DFT results

MACE-MPA-0 (machine-learned potential) run on cubic BiI (No. 216) (remark: doubtful: it includes the strain energy of another functional's geometry) finished: energy relative to the C2/m (form 1) structure = 781.8 meV/atom